Calculated properties

[rev-vdW-DF2] alpha-cristobalite SiO2 (101) surface carrying 4.9 × 10¹⁴ single silanols/cm², band of the bend of OH bonded to Hf and Si (one mode per cell) at the reacting site after the step Hf-O-H* + SiMe3(NMe2) → Hf-O-SiMe3* + HNMe2 (earlier: HfCl4 binds at O-H and loses Cl as HCl, then H2O replaces the grafted group's Cl with OH, releasing HCl (three times)), lateral cell size 1.6 nm² (remark: not checked against measurements; another conformer than in r2SCAN+rVV10; the product may have lower forms): infrared intensity (per cell, field normal to the surface) = 19 km/mol
[r2SCAN+rVV10] 2×1-reconstructed (100) face of silicon with one hydrogen atom chemisorbed on every dimer atom, band of the bend of CH bonded to two C and Hf (mixed with the C-C stretch of CH bonded to two C and Hf; the 4th highest in wavenumber of 6 such; 2 modes per cell) at the reacting site after the step Si-H* + Hf(MeCp)2Me(OMe) → Si-Hf(MeCp)2(OMe)* + CH4, lateral cell size 1.2 nm² (remark: not checked against measurements; the product may have lower forms): infrared intensity (per cell, field normal to the surface) = 1.2 km/mol